Calculated properties

With r2SCAN+rVV10 with HSE06 band edges, we obtain for the 1L-ZrS$_{3}$/Zr(10$\bar{1}$0) interface (remark: the sheet didn't stay whole; this method failed a lab check: a barrier's change between two contacts, against spectra) a φ$_{Bn}$ of -0.208 eV and a φ$_{Bp}$ of 2.23 eV.
Calculations on Cmcm Sr3Sn2O7(100) on P42/nmc ZrO2(001) with r2SCAN+rVV10 yield a work of separation W$_{sep}$ of 1.01 J/m², a d$_{min}$ (film–substrate) of 2.05 Å and an interfacial dipole shift of -2.88 eV.
With r2SCAN+rVV10, we obtain for a Nb(100)/SiC$_{2}$N$_{4}$(100) junction, lattice match 3 a d$_{min}$ (film–substrate) of 1.99 Å.
Calculations on a MgAl$_{2}$O$_{4}$(111)/NiPS$_{3}$(001) junction with r2SCAN+rVV10 yield a work of separation W$_{sep}$ of 0.774 J/m², a d$_{min}$ (film–substrate) of 2.34 Å and an interfacial dipole shift of -0.800 eV.